Formula	Space group	Case	Method	Work function Φ [eV]
HfZr2TiN4	C2/m	(010) surface plane, 4.7 Å thick layer	hybrid DFT (HSE06)	3.00